DFT results

DFT (r2SCAN) predicts that RbInW2O8 in P-3m1 has a modulus of rigidity (G) of 18 GPa and a Young's modulus E of 46 GPa.

r2SCAN+rVV10 predicts that Cs2NaInBi2 in Ibam has a modulus of rigidity (G) of 8 GPa and a Young's modulus E of 20 GPa.

DFT (r2SCAN) predicts that La3Sb5O12 in I-43m has a modulus of rigidity (G) of 38 GPa and a Young's modulus E of 94 GPa.

DFT (r2SCAN) gives Ba3SnO5 in I4/mcm a modulus of rigidity (G) of 36 GPa and a Young's modulus E of 91 GPa.

DFT (r2SCAN) predicts that MgZrBi in P4/nmm has a modulus of rigidity (G) of 37 GPa and a Young's modulus E of 95 GPa.

r2SCAN+rVV10 gives In2TeSe4 in I4/m a modulus of rigidity (G) of 18 GPa and a Young's modulus E of 44 GPa.

r2SCAN+U gives Cs3Ni2F7 in I4/mmm a modulus of rigidity (G) of 23 GPa and a Young's modulus E of 59 GPa.

r2SCAN+rVV10 predicts that iron indium sulfide (FeIn2S4) in P-3m1 has a modulus of rigidity (G) of 17 GPa and a Young's modulus E of 45 GPa.

DFT (r2SCAN) predicts that HfCoBe in Pnma has a modulus of rigidity (G) of 54 GPa and a Young's modulus E of 146 GPa.

r2SCAN+rVV10 gives shandite Rh3Sn2S2 in R-3m a modulus of rigidity (G) of 58 GPa and a Young's modulus E of 151 GPa.

r2SCAN+U gives NaCo2(SeO4)2(OH)·H2O in Cm a modulus of rigidity (G) of 32 GPa and a Young's modulus E of 82 GPa.

r2SCAN+U predicts that Ag2NiMnO4 in P2/m has a modulus of rigidity (G) of 44 GPa and a Young's modulus E of 121 GPa.